First-principles data

* Zn3Cu4Ni [No. 12]: r2SCAN meta-GGA free-carrier plasma energy without interband screening 6.76 eV, lowest principal unscreened plasma frequency 6.46 eV, first (lowest) plasmon energy 11.64 eV, plasmonic figure of merit −ε′/ε″ at 633 nm 0.87, absorptance averaged over the solar spectrum in the opaque limit 27 %, T_lum (film thickness 10 nm) 24 %
* InPtRhZr [No. 119]: r2SCAN meta-GGA free-carrier plasma energy without interband screening 2.14 eV, lowest principal unscreened plasma frequency 1.72 eV, first (lowest) plasmon energy 13.67 eV, absorptance averaged over the solar spectrum in the opaque limit 47 %, T_lum (film thickness 10 nm) 17 %, width of the hyperbolic region 0.00 eV
* Zn8Cu3Sc3 [No. 71]: r2SCAN meta-GGA free-carrier plasma energy without interband screening 4.20 eV, lowest principal unscreened plasma frequency 3.92 eV, first (lowest) plasmon energy 13.19 eV, plasmonic figure of merit −ε′/ε″ at 633 nm 0.69, absorptance averaged over the solar spectrum in the opaque limit 34 %, T_lum (film thickness 10 nm) 33 %
* TaPtTe5 [Cmcm]: r2SCAN+rVV10 free-carrier plasma energy without interband screening 3.06 eV, lowest principal unscreened plasma frequency 0.91 eV, first (lowest) plasmon energy 18.36 eV, absorptance averaged over the solar spectrum in the opaque limit 53 %, T_lum (film thickness 10 nm) 35 %, width of the hyperbolic region 0.45 eV
* CuTeSe4 [P2/c]: r2SCAN+rVV10 free-carrier plasma energy without interband screening 1.89 eV, lowest principal unscreened plasma frequency 1.67 eV, first (lowest) plasmon energy 19.14 eV, absorptance averaged over the solar spectrum in the opaque limit 53 %, T_lum (film thickness 10 nm) 28 %, width of the hyperbolic region 0.00 eV
* Al2GaPt2NiHf3 [No. 38]: r2SCAN meta-GGA free-carrier plasma energy without interband screening 3.35 eV, lowest principal unscreened plasma frequency 0.86 eV, first (lowest) plasmon energy 16.79 eV, absorptance averaged over the solar spectrum in the opaque limit 44 %, T_lum (film thickness 10 nm) 19 %, width of the hyperbolic region 0.49 eV
* As10Te3 [R-3m]: r2SCAN+rVV10 free-carrier plasma energy without interband screening 1.60 eV, lowest principal unscreened plasma frequency 1.35 eV, absorptance averaged over the solar spectrum in the opaque limit 36 %, T_lum (film thickness 10 nm) 10 %, average interband contribution to Im(ε) in the 800–2500 nm range 43
* Sn2NiCa [No. 11]: r2SCAN meta-GGA free-carrier plasma energy without interband screening 4.66 eV, lowest principal unscreened plasma frequency 4.34 eV, first (lowest) plasmon energy 13.60 eV, absorptance averaged over the solar spectrum in the opaque limit 46 %, T_lum (film thickness 10 nm) 34 %, width of the hyperbolic region 0.00 eV